Se8 Sn3 Zr1 in P2/m by OFR2 → computed band gap 0.00 eV
ScLiSTe in R-3m by GGA-PBEsol → θD^el 254.2 K
Br1 I3 Mg2 in Pm, -1.5% [010] uniaxial strain by DFT-LDA (remark: without LO-TO splitting) → ω_max(Γ) 282 cm^-1
Ca1 O4 Ru1 in I41/a by HSE (remark: without LO-TO splitting) → ω_max(Γ) 874 cm^-1
hcp Cu in P63/mmc by GGA-PBEsol → density of states within about 0.2 eV of the Fermi energy 0.326 states/eV per atom, ⟨vF⟩ 9.504 10⁵ m/s, intraband plasma frequency ωp (isotropic average) 8.756 eV, intraband plasma frequency ωp (E ∥ ab) 8.668 eV, free-carrier plasma energy in the c direction 8.931 eV, orientationally averaged ρλ figure of merit 6.548 10⁻¹⁶ Ω m² [lab value: Cu (Fm-3m): plasma energy = 9.3 eV (bulk), plasma energy = 8.7 eV (Drude fit with constant interband permittivity); Cu (phase not stated): plasma energy = 8.8 eV (Drude, interband term separate)]
Hf5 Mo1 in Cmmm by r²SCAN → cell volume per atom 21.1 Å^3/atom
antiperovskite Sr3SnO in Pm-3m by OFR2 → E_f -1.61 eV per atom
ScPd5S in P4/mmm by SevenNet-l3i5 (machine-learned potential) → cell volume per atom 16.1 Å^3/atom
Br1 Cl3 Pd1 Tl2 in Amm2 by LC-ωPBE+SOC → computed band gap 7.05 eV
Ca1 O6 Sc2 Zr1 in R-3 by GGA-PBEsol → computed Eg^dir 4.428 eV
Bi6 Ca1 In3 Sr2 in C2/m by GGA-PBEsol → E_f -0.47 eV per atom
Cs1 La1 Se1 Te1 in R3m by r²SCAN (remark: without LO-TO splitting) → ω_max(Γ) 151 cm^-1